{"compound": "a-InGaZnO4 cooled at a rate of 270 × 10¹² K/s", "system": "O atom (bonded to 2 Ga and 1 Zn; 3.62 Å from the defect) at an O vacancy holding one H (charge -1; as H on metal; the missing O was bonded to 1 In and 3 Zn; nearest metals In at 1.6 Å, In at 1.8 Å, Zn at 2.0 Å, Zn at 3.6 Å and In at 3.9 Å)", "method": "HSE06 on r²SCAN geometries", "remark": "such values missed their lab check; a learned potential made the glass; metals trap two of the electrons, and in HSE06 such forms are almost never as stable as charge +1; includes a lasting rearrangement of the glass", "¹⁷O QCC (C_Q) [MHz]": 3.81}